Formula & Case & Method & Remark & Integrated s spin density within the atom's PAW sphere [electrons] & Spin-up minus spin-down p occupancy of the atom's PAW sphere [electrons] \\
\hline
amorphous InGaZnO4 of low density (5.53 g/cm³) & O atom (neighbours Ga at 1.81 Å (which has 3 O), Zn at 1.96 Å (4 O), In at 2.07 Å (5 O); 2.7 Å from the defect) at an O vacancy (charge +1; the missing O was bonded to 2 In, 1 Ga and 1 Zn; nearest metals Zn at 1.7 Å, Ga at 1.9 Å, In at 2.3 Å, In at 2.7 Å and Zn at 3.8 Å) & LAK on r2SCAN geometries & a learned potential made the glass; this form is never the stable one in HSE06 & 0.003 & 0.067 \\